When Tl₂MnO₃ (space group Imma, orthorhombic) is calculated with r2SCAN+U, the density is 7.90 g/cm³ and the energy above competing phases is 64 meV/atom.